{"formula": "SiH3I* dissociation to SiH2I* + H* on the NiSi(111) surface exposing both Ni and Si", "xc": "r²SCAN+rVV10//rev-vdW-DF2", "remark": "not checked against measurements", "reaction energy for separately adsorbed reactants and products [eV]": -1.41}
{"formula": "substitutional Ge on the Sn site in freestanding 1T-SnSe2 monolayer", "xc": "DFT-HSE06", "remark": "one charge is never the lowest in HSE06 (negative U); such values missed their lab check", "(+2/+1) charge transition level above the VBM [eV]": 0.50, "(+2/+1) charge transition level below the CBM [eV]": 1.02, "(+2/+1) transition level referenced to vacuum [eV]": -6.08}
{"formula": "OH-terminated amorphous TiO2 (4.1 OH nm⁻²)", "case": "tricarbonyl(trimethylenemethane)ruthenium adsorbed on a full inhibitor layer of pyridine (bound by pyridine + H* → C5H6N*; 1.4 per nm²), less one molecule per cell,, supercell area 1.46 nm², p_gas = 10 Pa", "xc": "transition-state theory on optB88-vdW//r²SCAN+rVV10", "remark": "not checked against measurements; one patch of a glass that a learned potential made; with estimated vibrations", "lg θeq for molecular adsorption at 250 °C, with no reactions considered": -6.6}
{"formula": "F-terminated Si(100)-(2×1), one F per dimer atom", "case": "etch step (*Si)SiF3 + *Si-F → *Si + *Si + SiF4(g) (SiF4 leaving, with a neighbour's F; once the site has reacted with 2 F2), 1.18 nm² surface cell", "xc": "r²SCAN+rVV10", "remark": "not checked against measurements", "ΔE to the adsorbed final state, prior to desorption [eV]": 0.49}
{"formula": "an isolated pair of neutral He and Mo atoms", "case": "lowest electronic state found, spin-unrestricted", "xc": "scalar-relativistic ωB97M-V", "remark": "unlike r2SCAN's", "net number of unpaired electrons at 0.25 Å": 2, "net number of unpaired electrons at 0.4 Å": 2, "net number of unpaired electrons at 0.7 Å": 0.00, "net number of unpaired electrons at 0.8 Å": 0.00, "net number of unpaired electrons at 0.9 Å": 2, "net number of unpaired electrons at 1.4 Å": 4}
{"formula": "N2/Mo(321) adsorption system", "xc": "detailed balance with unit sticking on RPBE//rev-vdW-DF2", "remark": "the same calculation in rev-vdW-DF2 missed its lab check on binding energies", "common logarithm of the desorption rate coefficient k_des in s⁻¹ at 200 °C": 6.5, "common logarithm of the desorption rate coefficient k_des in s⁻¹ at 300 °C": 8.2, "common logarithm of the desorption rate coefficient k_des in s⁻¹ at 400 °C": 9.5}
{"formula": "Ag at the (11-21)[1-100] symmetric tilt grain boundary in hcp Ru", "case": "one solute atom per 0.84 nm²", "xc": "DFT-PBEsol", "remark": "only its sign in r2SCAN was checked against measurements", "change in Griffith work of interfacial separation per solute atom (Rice-Wang, negative if embrittling), solute at the energetically preferred site on either fracture surface [eV]": -2.01}
{"formula": "wurtzite ZnO", "sg": "P63mc", "case": "Au on Zn's site, charge -1", "xc": "DFT-r2SCAN", "remark": "such values missed their lab check", "initial-state O 1s core-level shift (CLS) in binding energy vs. pristine bulk, mean over 2 atoms 2.1 Å from the defect centre [eV]": -0.21, "initial-state O 1s core-level shift (CLS) in binding energy vs. pristine bulk, mean over 2 atoms 2.7 Å from the defect centre [eV]": -1.21, "initial-state chemical shift of the oxygen 1s binding energy for one atom 3.0 Å from the centre of the defect, referenced to the perfect lattice [eV]": -0.39, "initial-state chemical shift of the oxygen 1s binding energy for one atom 3.1 Å from the centre of the defect, referenced to the perfect lattice [eV]": -0.35}
{"formula": "S substituting for Rh at the Σ5 (310)[001] symmetric tilt grain boundary in CsCl-type RhAl", "case": "substituting for Rh 1.4 Å from the boundary plane, one solute atom per 0.84 nm²", "xc": "DFT-r2SCAN", "remark": "not checked against measurements; the solute relaxes over 1 Å off that site", "E_seg vs. substitutional solute in bulk RhAl (E_seg < 0: segregation favored) [eV]": -1.92}
{"formula": "amorphous Al2O3 with a surface OH density of 7.2 nm⁻²", "case": "Cl atom (bonded to Si; Cl-Si 2.36 Å; one of 2 alike) of intact adsorbed SiMeCl3, surface coverage 0.90 nm⁻²", "xc": "PBEsol ΔSCF on r²SCAN+rVV10 geometries", "remark": "its lab check passed, but had no case like this; one small patch, and a learned potential made the glass; the surface is metastable, as it has a lower form; at best metastable, as a reacted form is lower; a bond of the surface opens", "EB(Cl 2p3/2) (adsorbate-free surface E_vac = 0, calibrated to one experimental line) [eV]": 203.16}
{"formula": "tantalum diboride", "sg": "P6/mmm", "case": "H at a vacancy trap on the Ta sublattice, hydrogen absorbed from gaseous H2 at a site bordered by 1 B, counting the cost of creating the vacancy by moving one Ta to its elemental phase", "xc": "DFT-r2SCAN", "remark": "not checked against measurements; the real crystal is probably full of vacancies, unlike this ideal one", "heat of solution without zero-point correction [eV]": 1.64, "E_sol (with ZPE) [eV]": 1.71}
{"formula": "substitutional S on the Al site at the Σ5(210)[001] symmetric tilt grain boundary of CsCl-type RuAl", "case": "with 2.51 solute atoms per square nanometre", "xc": "DFT-r2SCAN", "minimum S-Ru distance [Å]": 2.28, "minimum S-Al distance [Å]": 2.74, "dilation normal to the GB plane relative to the clean GB [Å]": 0.00}
{"formula": "silicon nitride cluster model SiF3-NHSiH3 in the second intermediate state of its Si–N bond-breaking reaction with aqueous HF2⁻", "case": "no further explicit waters, etchant at 1 mol/L, associative path; at this point: adduct", "xc": "B3LYP-D4/C-PCM", "Si-N bond distance (bond to the leaving group) [Å]": 1.984}
{"formula": "monoclinic HfO2", "sg": "P21/c", "case": "interstitial B, net spin 1 μB at charge -2 and 0 μB at charge -3, in a metastable form at charge -2", "xc": "DFT-HSE06", "remark": "one charge is never the lowest (negative U); such energies were too low in their lab check", "vertical emission energy for radiative capture of an electron by the defect in charge state -2 [eV]": 0.30, "vertical defect-to-conduction-band transition energy, initial charge -3 [eV]": 2.12}
{"formula": "the gas-phase reaction Cr(CO)5(PF3) → Cr(CO)4(PF3) + CO", "xc": "a collision-limit estimate on CCSD(T)//PBE0-D3(BJ)", "remark": "not checked against measurements", "upper bound on log10(k∞/s⁻¹) at 200 °C": -2.3, "upper bound on log10(k∞/s⁻¹) at 300 °C": 1.2, "upper bound on log10(k∞/s⁻¹) at 400 °C": 3.7}
{"formula": "gas-phase ion-pair formation e⁻ + AsEt2 → AsEt⁻ + C2H5⁺ + e⁻", "xc": "B2GP-PLYP-D3(BJ)//ωB97X-D3(BJ)", "remark": "not checked against measurements", "thermochemical threshold Eth(0 K) [eV]": 9.72}
{"formula": "Au on Ta's site in amorphous Ta36Si14N50", "case": "mean over sites", "xc": "DFT-r2SCAN", "remark": "not checked against measurements; a learned potential made the glass; the glass settled further at some sites; some hops differ from the host atom's; only 1 site gave a value; sites were chosen for an easy hop of the host's atom", "solute–vacancy binding energy for an adjacent Ta vacancy (positive = attraction) [eV]": -0.23, "vacancy-assisted diffusion activation energy measured from the Ta self-diffusion value (difference of migration barriers, less the binding to the vacancy) [eV]": -0.31}
{"formula": "rearranged, initially bare β-Ga2O3(010) with 2.9 O/nm² each replaced by 2 Br", "case": "1.37 nm² surface cell", "xc": "r²SCAN+rVV10", "remark": "a rebuilt layer, which a real surface needn't reach; from a provisional projection", "initial mean ICOHP of intact Ga–O backbonds, surface Ga later bonded to 1 added Br [eV]": -4.54, "post-modification mean ICOHP of surviving back bonds to O at surface Ga bonded to 1 added Br [eV]": -4.57}
{"formula": "SiMe3(NHSiMe3) adsorbed on bare Rh(111)", "case": "coverage 1.01 per nm², reacted: split into Si2C4H13N (on Rh) and 2 × CH3 (on Rh), 2 Si-C bonds opened", "xc": "r²SCAN+rVV10", "remark": "this method missed its lab check; other products may be lower", "adsorption energy with surface reaction, referenced to the gas-phase molecule (exothermic negative) [eV]": -1.96}
{"formula": "ordered Hf0.5Zr0.5O2", "sg": "Pc", "case": "Hf-site Ti (TiHf), ordered alloy, lowest-energy configuration for each charge state", "xc": "DFT-r2SCAN", "remark": "not checked against measurements", "defect relaxation volume for q = 0 [Å^3]": -3.8, "rate of change of formation energy with (001) in-plane biaxial tensile strain at charge 0 [meV/%]": 70, "∂E_form/∂ε for [100] uniaxial loading with free lateral relaxation, tensile strain positive, charge 0 [meV/%]": 8}
{"formula": "ruthenium monosilicide", "sg": "Pm-3m", "case": "slip on (100) with slip vector [001]", "xc": "PBEsol on r²SCAN geometries", "remark": "not checked against measurements", "unstable SFE with out-of-plane relaxation only [mJ/m²]": 1402}
{"formula": "the first transition state in the aqueous cleavage of the Si-N bond of Si(NH2)2F-NHSiH3 (a cluster model of silicon nitride) by H3PO4", "case": "no further explicit waters, etchant at 1 mol/L, associative path; at this point: Si-O forms", "xc": "B3LYP-D4/C-PCM", "Si-N bond distance (bond to the leaving group) [Å]": 1.686, "imag. freq. (abs. value) [cm⁻¹]": 73, "forming Si–O bond distance [Å]": 2.870, "entering group–reaction centre–leaving group angle [°]": 77}
{"formula": "α-cristobalite SiO2(101) with 4.9 single silanols per nm²", "case": "etch step (*O)3Si(SH) + HF(g) + H2O(g) → (*O)2SiF(SH) + *OH + H2O(g) (HF breaking the Si-O back bond, with H2O as the proton's relay), 1.63 nm² cell", "xc": "transition-state theory on HSE06-D3(BJ)//r²SCAN+rVV10 with a ωB97M-V cluster correction", "remark": "r2SCAN+rVV10 missed its lab check on barriers; the products lie above the transition state", "log₁₀[k(25 °C)/s⁻¹] for reaction from the adsorbed complex": -11.6, "log₁₀[k(250 °C)/s⁻¹] for reaction from the adsorbed complex": -1.1, "log₁₀[k(600 °C)/s⁻¹] for reaction from the adsorbed complex": 4.6}
{"formula": "substitutional Al on the Ti site in amorphous TiN", "case": "arithmetic mean over sites", "xc": "DFT-r2SCAN", "remark": "not checked against measurements; a learned potential made the glass; some hops differ from the host atom's; some hops don't start from their lowest state; sites were chosen for an easy hop of the host's atom", "solute–vacancy binding energy for an adjacent Ti vacancy (positive = attraction) [eV]": 0.21, "vacancy-assisted diffusion activation energy measured from the Ti self-diffusion value (difference of migration barriers, less the binding to the vacancy) [eV]": -1.00}